Calculated properties

[r²SCAN] CaNiIn2 (#63): r2SCAN square-wire resistivity ρ (w = 8 nm, T = 300 K, any SOC correction included) = 21.6 μΩ-cm, Drude relaxation time at 300 K (r2SCAN, with any spin-orbit correction) = 15.2 fs, electrical resistivity due to phonon scattering at 77 K in the Ziman approximation, using r2SCAN with any correction for spin-orbit interaction = 2.75 μΩ-cm, ħω_p (r2SCAN, incl. any SOC correction) = 4.65 eV, relative increase in electron-phonon resistivity with temperature at 300 K in r²SCAN (spin-orbit correction included, if any) = 0.351 % per K, r2SCAN electrical resistivity anisotropy ratio (max/min, including any SOC correction) = 2.41
[r²SCAN] Zr3GeN2 (P63/mmc): r2SCAN square-wire resistivity ρ (w = 8 nm, T = 300 K, any SOC correction included) = 52.2 μΩ-cm, Drude relaxation time at 300 K (r2SCAN, with any spin-orbit correction) = 7.6 fs, ρph(77 K) from Ziman's resistivity formula = 4.82 μΩ-cm, ħω_p (r2SCAN, incl. any SOC correction) = 4.16 eV, relative increase in electron-phonon resistivity with temperature at 300 K in r²SCAN (spin-orbit correction included, if any) = 0.399 % per K, r2SCAN electrical resistivity anisotropy ratio (max/min, including any SOC correction) = 1.07
[r²SCAN] ZnAl2 (#164): r2SCAN square-wire resistivity ρ (w = 8 nm, T = 300 K, any SOC correction included) = 8.6 μΩ-cm, Drude relaxation time at 300 K (r2SCAN, with any spin-orbit correction) = 10.4 fs, electrical resistivity due to phonon scattering at 77 K in the Ziman approximation, using r2SCAN with any correction for spin-orbit interaction = 0.50 μΩ-cm, ħω_p (r2SCAN, incl. any SOC correction) = 11.23 eV, relative increase in electron-phonon resistivity with temperature at 300 K in r²SCAN (spin-orbit correction included, if any) = 0.379 % per K, maximum-to-minimum directional resistivity ratio = 1.14
[r²SCAN] scandium digermanide (#63): r2SCAN square-wire resistivity ρ (w = 8 nm, T = 300 K, any SOC correction included) = 24.4 μΩ-cm, electron mean free time in the Drude model at 300 K = 8.15 fs, electrical resistivity due to phonon scattering at 77 K in the Ziman approximation, using r2SCAN with any correction for spin-orbit interaction = 2.95 μΩ-cm, Drude plasma frequency calculated with r2SCAN = 5.58 eV, relative increase in electron-phonon resistivity with temperature at 300 K in r²SCAN (spin-orbit correction included, if any) = 0.363 % per K, r2SCAN electrical resistivity anisotropy ratio (max/min, including any SOC correction) = 2.43
[r²SCAN] Y2MgZn3 (#164), spin-orbit: if heavy: r2SCAN square-wire resistivity ρ (w = 8 nm, T = 300 K, any SOC correction included) = 48.3 μΩ-cm
[r²SCAN] B2 MgAg (Pm-3m), spin-orbit: if heavy: r2SCAN square-wire resistivity ρ (w = 8 nm, T = 300 K, any SOC correction included) = 12.9 μΩ-cm
[r²SCAN] dibarium nitride (#166): r2SCAN square-wire resistivity ρ (w = 8 nm, T = 300 K, any SOC correction included) = 70.0 μΩ-cm, Drude relaxation time at 300 K (r2SCAN, with any spin-orbit correction) = 16.4 fs, electrical resistivity due to phonon scattering at 77 K in the Ziman approximation, using r2SCAN with any correction for spin-orbit interaction = 10.43 μΩ-cm, ħω_p (r2SCAN, incl. any SOC correction) = 2.13 eV, relative increase in electron-phonon resistivity with temperature at 300 K in r²SCAN (spin-orbit correction included, if any) = 0.368 % per K, maximum-to-minimum directional resistivity ratio = 19.90
[r²SCAN] Y3Ti2N4 (#12): r2SCAN square-wire resistivity ρ (w = 8 nm, T = 300 K, any SOC correction included) = 60.0 μΩ-cm, Drude relaxation time at 300 K (r2SCAN, with any spin-orbit correction) = 12.9 fs, electrical resistivity due to phonon scattering at 77 K in the Ziman approximation, using r2SCAN with any correction for spin-orbit interaction = 3.81 μΩ-cm, ħω_p (r2SCAN, incl. any SOC correction) = 2.64 eV, relative increase in electron-phonon resistivity with temperature at 300 K in r²SCAN (spin-orbit correction included, if any) = 0.442 % per K, r2SCAN electrical resistivity anisotropy ratio (max/min, including any SOC correction) = 2.35
[r²SCAN] dizirconium silicide (#140): r2SCAN square-wire resistivity ρ (w = 8 nm, T = 300 K, any SOC correction included) = 20.0 μΩ-cm, Drude relaxation time at 300 K (r2SCAN, with any spin-orbit correction) = 19.1 fs, electrical resistivity due to phonon scattering at 77 K in the Ziman approximation, using r2SCAN with any correction for spin-orbit interaction = 2.44 μΩ-cm, ħω_p (r2SCAN, incl. any SOC correction) = 3.54 eV, relative increase in electron-phonon resistivity with temperature at 300 K in r²SCAN (spin-orbit correction included, if any) = 0.380 % per K, r2SCAN electrical resistivity anisotropy ratio (max/min, including any SOC correction) = 2.61
[r²SCAN] Y4GeS3 (Pm-3m), spin-orbit: if heavy: r2SCAN square-wire resistivity ρ (w = 8 nm, T = 300 K, any SOC correction included) = 41.9 μΩ-cm
[r²SCAN] PdGe2 (#58): r2SCAN square-wire resistivity ρ (w = 8 nm, T = 300 K, any SOC correction included) = 22.4 μΩ-cm, Drude relaxation time at 300 K (r2SCAN, with any spin-orbit correction) = 8.8 fs, electrical resistivity due to phonon scattering at 77 K in the Ziman approximation, using r2SCAN with any correction for spin-orbit interaction = 3.36 μΩ-cm, ħω_p (r2SCAN, incl. any SOC correction) = 5.33 eV, relative increase in electron-phonon resistivity with temperature at 300 K in r²SCAN (spin-orbit correction included, if any) = 0.356 % per K, r2SCAN electrical resistivity anisotropy ratio (max/min, including any SOC correction) = 2.04
[r²SCAN] Mn5Si3-type Zr5Si3 (P63/mcm): r2SCAN square-wire resistivity ρ (w = 8 nm, T = 300 K, any SOC correction included) = 34.0 μΩ-cm, Drude relaxation time at 300 K (r2SCAN, with any spin-orbit correction) = 16.2 fs, electrical resistivity due to phonon scattering at 77 K in the Ziman approximation, using r2SCAN with any correction for spin-orbit interaction = 5.12 μΩ-cm, ħω_p (r2SCAN, incl. any SOC correction) = 2.80 eV, relative increase in electron-phonon resistivity with temperature at 300 K in r²SCAN (spin-orbit correction included, if any) = 0.374 % per K, r2SCAN electrical resistivity anisotropy ratio (max/min, including any SOC correction) = 2.03
[r²SCAN] Zr3InN (Cmcm), spin-orbit: if heavy: r2SCAN square-wire resistivity ρ (w = 8 nm, T = 300 K, any SOC correction included) = 24.1 μΩ-cm
[r²SCAN] ScZr5N6 (C2/m): r2SCAN square-wire resistivity ρ (w = 8 nm, T = 300 K, any SOC correction included) = 31.0 μΩ-cm, Drude relaxation time at 300 K (r2SCAN, with any spin-orbit correction) = 6.2 fs, electrical resistivity due to phonon scattering at 77 K in the Ziman approximation, using r2SCAN with any correction for spin-orbit interaction = 1.48 μΩ-cm, ħω_p (r2SCAN, incl. any SOC correction) = 6.59 eV, relative temperature coefficient of the electron-phonon resistivity, d(ln ρ)/dT, at 300 K = 0.439 % per K, r2SCAN electrical resistivity anisotropy ratio (max/min, including any SOC correction) = 1.31
[r²SCAN] CaCu3Zn2 (P6/mmm): r2SCAN square-wire resistivity ρ (w = 8 nm, T = 300 K, any SOC correction included) = 9.8 μΩ-cm, Drude relaxation time at 300 K (r2SCAN, with any spin-orbit correction) = 13.9 fs, electrical resistivity due to phonon scattering at 77 K in the Ziman approximation, using r2SCAN with any correction for spin-orbit interaction = 1.25 μΩ-cm, ħω_p (r2SCAN, incl. any SOC correction) = 7.04 eV, relative increase in electron-phonon resistivity with temperature at 300 K in r²SCAN (spin-orbit correction included, if any) = 0.354 % per K, r2SCAN electrical resistivity anisotropy ratio (max/min, including any SOC correction) = 2.08
[r²SCAN] Ba5LaO6 (#12): r2SCAN square-wire resistivity ρ (w = 8 nm, T = 300 K, any SOC correction included) = 86.6 μΩ-cm, electron mean free time in the Drude model at 300 K = 14.1 fs, electrical resistivity due to phonon scattering at 77 K in the Ziman approximation, using r2SCAN with any correction for spin-orbit interaction = 5.88 μΩ-cm, Drude plasma frequency calculated with r2SCAN = 2.70 eV, relative increase in electron-phonon resistivity with temperature at 300 K in r²SCAN (spin-orbit correction included, if any) = 0.386 % per K, r2SCAN electrical resistivity anisotropy ratio (max/min, including any SOC correction) = 1.51
[r²SCAN] Mg5In3 (#69): r2SCAN square-wire resistivity ρ (w = 8 nm, T = 300 K, any SOC correction included) = 14.2 μΩ-cm, Drude relaxation time at 300 K (r2SCAN, with any spin-orbit correction) = 11.1 fs, electrical resistivity due to phonon scattering at 77 K in the Ziman approximation, using r2SCAN with any correction for spin-orbit interaction = 1.48 μΩ-cm, ħω_p (r2SCAN, incl. any SOC correction) = 7.51 eV, relative increase in electron-phonon resistivity with temperature at 300 K in r²SCAN (spin-orbit correction included, if any) = 0.352 % per K, maximum-to-minimum directional resistivity ratio = 1.44
[r²SCAN] Zr3ON (#12), spin-orbit: if heavy: r2SCAN square-wire resistivity ρ (w = 8 nm, T = 300 K, any SOC correction included) = 77.1 μΩ-cm
[r²SCAN] WC-type vanadium nitride (#187): r2SCAN square-wire resistivity ρ (w = 8 nm, T = 300 K, any SOC correction included) = 86.0 μΩ-cm, Drude relaxation time at 300 K (r2SCAN, with any spin-orbit correction) = 94.9 fs, electrical resistivity due to phonon scattering at 77 K in the Ziman approximation, using r2SCAN with any correction for spin-orbit interaction = 0.64 μΩ-cm, ħω_p (r2SCAN, incl. any SOC correction) = 1.61 eV, relative temperature coefficient of the electron-phonon resistivity, d(ln ρ)/dT, at 300 K = 0.578 % per K, r2SCAN electrical resistivity anisotropy ratio (max/min, including any SOC correction) = 1.10
[r²SCAN] rock-salt TiC (Fm-3m): r2SCAN square-wire resistivity ρ (w = 8 nm, T = 300 K, any SOC correction included) = 31.8 μΩ-cm, Drude relaxation time at 300 K (r2SCAN, with any spin-orbit correction) = 28.7 fs, electrical resistivity due to phonon scattering at 77 K in the Ziman approximation, using r2SCAN with any correction for spin-orbit interaction = 0.40 μΩ-cm, ħω_p (r2SCAN, incl. any SOC correction) = 3.82 eV, relative increase in electron-phonon resistivity with temperature at 300 K in r²SCAN (spin-orbit correction included, if any) = 0.557 % per K, r2SCAN electrical resistivity anisotropy ratio (max/min, including any SOC correction) = 1.00
[r²SCAN] Sc8C2N3 (#12): r2SCAN square-wire resistivity ρ (w = 8 nm, T = 300 K, any SOC correction included) = 48.8 μΩ-cm, Drude relaxation time at 300 K (r2SCAN, with any spin-orbit correction) = 31.2 fs, ρph(77 K) from Ziman's resistivity formula = 1.55 μΩ-cm, ħω_p (r2SCAN, incl. any SOC correction) = 2.23 eV, relative increase in electron-phonon resistivity with temperature at 300 K in r²SCAN (spin-orbit correction included, if any) = 0.475 % per K, r2SCAN electrical resistivity anisotropy ratio (max/min, including any SOC correction) = 2.45
[r²SCAN] perovskite LaPdO3: r2SCAN square-wire resistivity ρ (w = 8 nm, T = 300 K, any SOC correction included) = 122.1 μΩ-cm, Drude relaxation time at 300 K (r2SCAN, with any spin-orbit correction) = 3.0 fs, electrical resistivity due to phonon scattering at 77 K in the Ziman approximation, using r2SCAN with any correction for spin-orbit interaction = 22.40 μΩ-cm, ħω_p (r2SCAN, incl. any SOC correction) = 3.37 eV, relative increase in electron-phonon resistivity with temperature at 300 K in r²SCAN (spin-orbit correction included, if any) = 0.383 % per K, r2SCAN electrical resistivity anisotropy ratio (max/min, including any SOC correction) = 2.77
[r²SCAN] Sc3ZnC (#74): r2SCAN square-wire resistivity ρ (w = 8 nm, T = 300 K, any SOC correction included) = 157.1 μΩ-cm, Drude relaxation time at 300 K (r2SCAN, with any spin-orbit correction) = 6.2 fs, ρph(77 K) from Ziman's resistivity formula = 28.69 μΩ-cm, ħω_p (r2SCAN, incl. any SOC correction) = 2.08 eV, relative increase in electron-phonon resistivity with temperature at 300 K in r²SCAN (spin-orbit correction included, if any) = 0.379 % per K, r2SCAN electrical resistivity anisotropy ratio (max/min, including any SOC correction) = 2.03
[r²SCAN] In3Se4 (#166): r2SCAN square-wire resistivity ρ (w = 8 nm, T = 300 K, any SOC correction included) = 93.9 μΩ-cm, Drude relaxation time at 300 K (r2SCAN, with any spin-orbit correction) = 4.5 fs, electrical resistivity due to phonon scattering at 77 K in the Ziman approximation, using r2SCAN with any correction for spin-orbit interaction = 22.60 μΩ-cm, Drude plasma frequency calculated with r2SCAN = 3.31 eV, relative increase in electron-phonon resistivity with temperature at 300 K in r²SCAN (spin-orbit correction included, if any) = 0.340 % per K, r2SCAN electrical resistivity anisotropy ratio (max/min, including any SOC correction) = 7.47